DFT results

With optB88-vdW//rev-vdW-DF2, we obtain for CH3CH2CH2* → CH3CH2CH* + H* on Ir(100) (remark: the same calculation in rev-vdW-DF2 missed its lab check) a barrier height from the adsorbed reactant to the transition state of 0.16 eV.
With HSE06 on r2SCAN+rVV10 geometries, we obtain for Zn and Hf co-doped wurtzite Al0.67Sc0.33N (4.17% and 4.17% of cation sites, respectively) (stress-free, one quasi-random Al28Sc16Hf2Zn2N48 cell) (remark: this method missed its lab check) a calculated electronic band gap (counting any defect levels) of 4.02 eV.
With HSE, we obtain for an O atom (bonded to 1 C at 1.52 Å and 2 Si at 1.83 to 1.91 Å; 4.5 Å from the defect's centre; 1.0 Å into the amorphous SiO2 from the interface) at an O vacancy (charge +2; 0.3 Å into the amorphous SiO2 from the interface) in a stack of SiO2 on 4H-SiC(1-100) (remark: one small model of the interface) a ground-state intrinsic atomic orbital charge q_IAO of O of -0.60 e.
Calculations on an Ag interstitial defect (Ag_i) in wurtzite gallium mononitride (charge +2, spin 1/2, about Cs symmetry, nucleus: Ag with 5 N at 2.07 to 2.45 Å and 5 Ga at 2.35 to 2.57 Å, part of the defect, 2.07 Å from the atom with the most spin) with PBEsol on HSE06 geometries (remark: transition-metal guests' couplings missed their lab check; the orbital term is left out, and may be large) yield an isotropic hyperfine coupling constant of ¹⁰⁷Ag of -25.0 MHz and a b(¹⁰⁷Ag) (A∥ = a + 2b) of -13.3 MHz.
Calculations on the complex formed by F incorporated on the O sublattice and La incorporated on the Zr sublattice (F_O–La_Zr) in zircon (ZrSiO4) (charge +1, spin 1/2, about C1 symmetry, nucleus: Si with 4 O at 1.60 to 1.65 Å, 1.65 Å from the atom with the most spin) with DD-PBE0 on HSE06 geometries (remark: the defect's images may have set the spin's place; the isotropic part lacks core polarization) yield an isotropic hyperfine constant a(²⁹Si) of 24.5 MHz and a ²⁹Si dipolar hyperfine coupling T (A∥ = a_iso + 2T) of -0.95 MHz.
With HSE, we obtain for interstitial Si near the interface of SiO2 on Si(001) (model 3) (5.4 Å into the Si from interface 1, bonded to 4 Si at charge +2, bonded to 4 Si at charge -1, Fermi level at the VBM of Si, against Si) (remark: one site in one model; its depth differs with its charge; not checked against measurements) a ΔEf, charge state +2 of 2.94 eV and a ΔEf, charge state +1 of 3.53 eV.
Calculations on the gas-phase dissociative electron attachment e⁻ + Pd(MeCp)(allyl) → Pd(allyl) + MeCp⁻ with B2GP-PLYP-D3(BJ)//ωB97X-D3(BJ) (remark: not checked against measurements) yield a 0 K thermochemical limit for the reaction of 1.77 eV.
Calculations on the complex formed by a Ga-on-As antisite defect and N incorporated on the As sublattice (Ga_As–N_As) in zinc-blende gallium monoarsenide (charge +1, spin 1/2, about C1 symmetry, nucleus: Ga with 3 As at 2.43 to 2.45 Å and 1 Ga at 2.56 Å, 2.56 Å from the atom with the most spin) with DD-PBE0 on HSE06 geometries (remark: the isotropic part lacks core polarization) yield a gallium-69 contact hyperfine constant of 209 MHz and an axial hyperfine coupling constant b of ⁶⁹Ga (with A∥ = a + 2b) of 56.1 MHz.
Calculations on the complex formed by Ga incorporated on the Zr sublattice and Si incorporated on the Zr sublattice (Ga_Zr–Si_Zr) in monoclinic zirconium(IV) oxide (charge 0, spin 1/2, about C1 symmetry, nucleus: Zr with 7 O at 2.06 to 2.22 Å, 2.22 Å from the atom with the most spin) with HSE (remark: a lower, rearranged state exists; the isotropic part is numerically unsure by about 3 MHz; the isotropic part lacks core polarization) yield an isotropic component of the ⁹¹Zr hyperfine tensor of 11.3 MHz.
With GGA-PBEsol, we obtain for the band of the Si-O stretch of OH bonded to Si (the lower in wavenumber of 2 such; 11 modes per cell) on (0001) face of 4H-SiC with each surface silicon capped by a single OH group (1.0 nm² cell) (remark: an idealized termination) a harmonic vibrational frequency (intensity-weighted average) of 833 cm^-1.
With r²SCAN, we obtain for an O atom (bonded to 1 Ga and 3 Zn; 3.79 Å from the defect) at an O vacancy holding one H (charge +1; as H on metal; the missing O was bonded to 1 Ga and 3 Zn; nearest metals Ga at 1.8 Å, Zn at 2.1 Å, Zn at 2.6 Å, Zn at 2.8 Å and Ga at 3.2 Å) in amorphous oxide of Ga and Zn in the atomic ratio 1:5 (remark: not checked against measurements; a learned potential made the glass; without the cell's charged background, about 0.2 eV higher per unit of positive charge; with the core hole its sign may differ) an O 1s XPS binding energy shift (initial-state approximation) referenced to the mean of all O sites in the defect-free film of 0.95 eV and a change in the atom's initial-state O 1s binding energy on introducing the defect of 0.16 eV.
Calculations on W substituting for Ti at the coincidence interface of C54 TiSi2(001) with Ru(0001) (substituting on the most compressed Ti site, one solute atom per 0.79 nm², matched at 1:3 surface cells, rotated by 29.9°, Ru strained by 2% and 1.4%, with a the shortest axis and c the longest) with r²SCAN (remark: not checked against measurements; an idealized interface, with no sites tried inside the Ru) yield an energy of the segregated solute minus that of the solute on a substitutional site in bulk TiSi2 of 0.38 eV.